{"formula": "ZrTi3Te8", "sg": "R-3m", "case": "-1.5% uniaxial strain along [1-100], other dimensions held", "xc": "DFT-LDA", "density of states within about 0.4 eV of the Fermi level [states/eV per atom]": 0.491}
{"formula": "Mo3SnS7Se", "sg": "P3m1", "xc": "rVV10", "density of states within about 0.4 eV of the Fermi level [states/eV per atom]": 0.092, "elastic constant C11 [GPa]": 176.3, "elastic constant C12 [GPa]": 54.74, "elastic constant C13 [GPa]": 13.16, "elastic constant C33 [GPa]": 54.65, "elastic constant C44 [GPa]": -0.43}
{"formula": "Zr2VCr", "sg": "R-3m", "xc": "DFT-LDA", "density of states within about 0.4 eV of the Fermi level [states/eV per atom]": 1.534, "spin polarisation near the Fermi level [%]": -21.27, "largest spin moment on one atom [μB]": 1.597}
{"formula": "HfTiN", "sg": "Cmmm", "xc": "r2SCAN+SOC", "density of states within about 0.4 eV of the Fermi level [states/eV per atom]": 0.439, "energy of mixing from Ti2N and Hf2N in the P42/mnm structure [meV/atom]": 10.57}
{"formula": "AlCu3", "sg": "R-3m", "xc": "r2SCAN meta-GGA", "density of states within about 0.4 eV of the Fermi level [states/eV per atom]": 0.291, "highest zone-centre vibration of the computed cell [cm⁻¹]": 307.8}
{"formula": "LuWO4", "sg": "P2/c", "case": "+2.4% biaxial strain in the (010) plane, other dimensions held", "xc": "BEEF-vdW", "density of states within about 0.4 eV of the Fermi level [states/eV per atom]": 0.519, "energy relative to the unstrained cell [meV/atom]": 13.52, "mean in-plane stress, positive in tension [GPa]": 7.331}
{"formula": "Ti4S5Te3", "sg": "P3m1", "xc": "r2SCAN+D3(BJ)-ATM", "density of states within about 0.4 eV of the Fermi level [states/eV per atom]": 0.461}
{"formula": "HfCuGa", "sg": "P-6m2", "case": "on the lattice of HfAuGa", "xc": "DFT-LDA", "density of states within about 0.4 eV of the Fermi level [states/eV per atom]": 0.559}
{"formula": "Sc4Bi3SbSe4", "sg": "I4mm", "xc": "SCAN", "density of states within about 0.4 eV of the Fermi level [states/eV per atom]": 0.468}
{"formula": "La3LuNa4O4", "sg": "I4mm", "xc": "AM05", "density of states within about 0.4 eV of the Fermi level [states/eV per atom]": 0.454}
{"formula": "Hf3Co6Al2In", "sg": "Immm", "xc": "mBEEF", "density of states within about 0.4 eV of the Fermi level [states/eV per atom]": 0.462, "spin polarisation near the Fermi level [%]": 35.53, "largest spin moment on one atom [μB]": 0.822}
{"formula": "TaGaB", "sg": "P2_1/m", "xc": "SG4", "density of states within about 0.4 eV of the Fermi level [states/eV per atom]": 0.355}
{"formula": "HfZrVNi", "sg": "P4mm", "xc": "DFT (PBEsol)", "density of states within about 0.4 eV of the Fermi level [states/eV per atom]": 1.161, "spin polarisation near the Fermi level [%]": -0.72, "largest spin moment on one atom [μB]": 0.183}
{"formula": "YTiSi", "sg": "P4/nmm", "xc": "vdW-DF3-opt1", "density of states within about 0.4 eV of the Fermi level [states/eV per atom]": 1.100}
{"formula": "Sc2BiGaO", "sg": "P4/mmm", "xc": "r2SCAN meta-GGA", "density of states within about 0.4 eV of the Fermi level [states/eV per atom]": 0.636, "highest zone-centre vibration of the computed cell [cm⁻¹]": 462.7}
{"formula": "SrPdAuSi2", "sg": "F222", "xc": "vdW-DF", "density of states within about 0.4 eV of the Fermi level [states/eV per atom]": 0.434}